We ran HSE06-D3(BJ)//r²SCAN+rVV10 on the etch step (*O)3Si(OH) + HF(g) → (*O)3SiF + H2O(g) (HF replacing OH) on OH-covered amorphous SiO2 (4.1 nm⁻²) (Si site with initial Si–O bond lengths of 1.60, 1.63, 1.64 and 1.64 Å, cell area 1.45 nm²) (remark: not checked against measurements; one patch of a glass that a learned potential made; one site of one small amorphous model; the surface is metastable, as it has a lower form) and found that its initial-state adsorption energy E_ads (negative values indicate binding) is -0.56 eV.